compound; space group; case; method; remark; result
M-type lutetium tantalate; -; -2.4% biaxial strain in the (001) plane; DFT (PBEsol); -; "energy difference ΔE with respect to the unstrained lattice 11.90 meV per atom; direction-averaged in-plane stress σip (positive for tension) -7.017 GPa"
RbKHgTe; F-43m; -; AM05; without LO-TO splitting; ω_max(Γ) 111 cm⁻¹
Al3PAsSb; Cm; -; PET-OMAD-S (machine-learned potential); -; Debye temperature from elastic constants 361.3 K
ZrTe2S; #11; -; r²SCAN+D3(BJ); -; average volume per atom 26.6 Å^3/atom